DFT results

Hf8Fe4B in Fd-3m was studied in r²SCAN, where its cell volume per atom equals 17.6 Å³/atom.
Within r²SCAN+rVV10, RbKSnS2 in Pnma, No. 62 is found to have a ρ of 3.21 g/cm³ and an E_coh of 3.39 eV atom⁻¹.
Within r²SCAN, Os7Si in P-6m2, No. 187 is found to have a ΔE_f of 0.15 eV atom⁻¹.
Within r²SCAN+U, RaCrF4 in I4/mcm, No. 140 is found to have a ΔE_f of -3.40 eV atom⁻¹.
CsCuWS4 in I-4, No. 82 was studied in r²SCAN+rVV10, where its calculated VBM–CBM gap equals 1.89 eV.
Within r²SCAN, ZrMnNi4 in F-43m is found to have a cell volume per atom of 12.8 Å³/atom.
Ba2BiO2(AsO4) in Amm2 was studied in HSE06, where its calculated VBM–CBM gap equals 2.34 eV.
Tl2Hg6Te7 in P-421m, No. 113 was studied in r²SCAN, where its total magnetic moment per atom equals 0.00 μB/atom.
IrSBr in F-43m, No. 216 was studied in PBE, where its ΔE_f equals -0.30 eV atom⁻¹.
BaSi6N8 in Imm2, No. 44 was studied in HSE06, where its calculated VBM–CBM gap equals 4.52 eV.
Within r²SCAN, CsBaBiThO6 in F-43m, No. 216 is found to have a ΔE_f of -2.48 eV atom⁻¹.
CsNaBa2I4 in P21/c, No. 14 was studied in r²SCAN+rVV10, where its total magnetic moment per atom equals 0.00 μB/atom.
Within PBE, TiNb2Ga in P42/mmc, No. 131 is found to have a compression modulus of 149 GPa.
Within PBE, Na4EuSi2Se6 in C2, No. 5 is found to have a ΔE_f of -1.08 eV atom⁻¹.
LiNi2O4 in Imma, No. 74 was studied in r²SCAN+U, where its ΔE_f equals -1.23 eV atom⁻¹.
Within r²SCANh, CuSc3SiS7 in P63, No. 173 is found to have a calculated minimum vertical gap between the valence and conduction bands of 2.51 eV, a ρ of 3.42 g/cm³ and an energy relative to the most stable decomposition products of 96 meV atom⁻¹.